Computed values

According to DFT-r2SCAN, Ni2Al3 (P-3m1) (D5₁₃ lattice, pulled along [0001], other five stress components held at zero) has a small-strain Young's modulus of 298 GPa.